Calculated properties

Crystal  Symmetry  System  Method  Remark  Mean distance between the Ni site and its first-shell neighbors [angstrom]
TiIrNi2Si4  Pm  -  PBEsol  -  2.474
InNi₂BiSb₂  No. 160  constrained to the InAu₂BiSb₂ lattice  PBE  doubtful: the result may have an error that comes from the set-up or the analysis  2.898